Computed values

Calculations on infinite-layer LaNiO2 (at a pressure of 10 GPa) with HSE06 hybrid DFT yield a magnetic moment of 0.2 μB/atom.
Calculations on MnPt5Ga4 [P4/mmm] with r2SCAN meta-GGA yield a magnetic moment of 0.4 μB/atom.
Calculations on CoPtO3 [Cmmm] with TPSS yield a magnetic moment of 0.4 μB/atom.
With HSE06 hybrid DFT, we obtain for TiTaNbCo [F-43m] (on the lattice of TiTaMoCo) a magnetic moment of 0.1 μB/atom.
With BEEF-vdW, we obtain for U2Co3Si [P63/mmc] (+3.6% biaxial strain in the (0001) plane, other dimensions held) a magnetic moment of 0.4 μB/atom.
With DFT-LDA, we obtain for YCrFeCoC [Pmmm] (under biaxial strain of -1.5% in the (001) plane) a magnetic moment of 0.3 μB/atom.
With vdW-DF-cx, we obtain for Fe5In [Cmmm] a magnetic moment of 1.9 μB/atom.
Calculations on T-phase BiFeO3 (+2.4% strain applied along the [110] axis) with r2SCAN meta-GGA yield a magnetic moment of 0.0 μB/atom. In experiments on BiFeO3 (perovskite), the saturation moment per atom is 0.01 μB (in a saturating field, 5 K, weak ferromagnetism of canted antiferromagnet, epitaxial film, SQUID magnetometry).
With GGA-PBEsol, we obtain for Ce2Ru2Al2C [C2/m] (-1% strain applied along the [100] axis) a magnetic moment of 0.1 μB/atom.
With r2SCAN meta-GGA, we obtain for RuInO4 [P2_1/c] (under biaxial strain of -1.5% in the (001) plane) a magnetic moment of 0.5 μB/atom.
With r2SCAN meta-GGA, we obtain for CrN [I4/mmm] (under biaxial strain of -1% in the (110) plane) a magnetic moment of 0.0 μB/atom.
Calculations on Fe3CoPt4 [C2/m] with GGA-PBEsol yield a magnetic moment of 1.5 μB/atom.
Calculations on ordered VPtS3Te0.5Se0.5 [Cm] with mTASK yield a magnetic moment of 0.2 μB/atom.
Calculations on BiMnO3 [R3m] with r2SCAN meta-GGA yield a magnetic moment of 0.8 μB/atom. Experimentally, BiMnO3 (phase not stated) has a saturation moment per atom of 0.72 μB (bulk, low temperature, per perovskite unit cell).
Calculations on Fe3B2 [P4/mbm] (at a pressure of 1.5 GPa) with DFT-LDA yield a magnetic moment of 1.0 μB/atom.
Calculations on Ta3Mn7FeAl [P3m1] with GGA-PBEsol yield a magnetic moment of 0.1 μB/atom.
Calculations on HfTiVSe6 [Cm] (-3% strain applied along the [010] axis) with rev-vdW-DF2 yield a magnetic moment of 0.1 μB/atom.
With rSCAN, we obtain for TlCdCrCl6 [P312] a magnetic moment of 0.3 μB/atom.
With DFT-LDA, we obtain for MnAu2 [I4/mmm] a magnetic moment of 1.3 μB/atom. Experiment gives MnAu2 (I4/mmm) a saturation moment per atom of 1.13 μB (tetragonal, in a saturating field, field-induced ferromagnetic state, fields up to 300 kOe, pulsed-field magnetization).
With r2SCAN meta-GGA, we obtain for Pd2Co3Pt2Ni [I-4m2] (under biaxial strain of -1.5% in the (100) plane) a magnetic moment of 1.1 μB/atom.
With GGA-PBEsol, we obtain for CoMn2TaO6 [P1] a magnetic moment of 0.2 μB/atom.
Calculations on Ba2UCrO6 [Fm-3m] with M06-SX (remark: doubtful) yield a magnetic moment of 0.2 μB/atom.
Calculations on CoCuO4 [I4_1md] (at a pressure of 16 GPa) with HSE03 yield a magnetic moment of 0.3 μB/atom.
With GGA-PBEsol, we obtain for GdYP2 [R-3m] (+2.4% biaxial strain parallel to (0001), zero out-of-plane strain) a magnetic moment of 1.7 μB/atom.